## (110)-oriented tetragonal K5Ag8ScF32 surface (P422)
r2SCAN results
remark: may be polar
surface energy: 0.33 J/m2